Zr4GaSnC2 (space group P-6m2, hexagonal) by HSE → formation energy per atom -0.91 eV atom⁻¹
AlB4N5 (space group I-4, tetragonal), P = 6 GPa by HSE → computed minimum vertical band gap 6.181 eV
GaInNAs (space group Pmn21, orthorhombic) by vdW-DF3-opt2 → average DOS within approximately ±0.4 eV of the Fermi level 0.035 states/eV per atom
Ca3N2 (space group P63/mmc, hexagonal) by GGA-PBEsol → single-crystal elastic constant C33 105.9 GPa, single-crystal elastic constant C44 41.27 GPa, νH 0.310, longitudinal sound velocity vl (polycrystalline) 6.559 km/s, vt (polycrystal) 3.442 km/s, Debye temperature from elastic wave velocities 432.1 K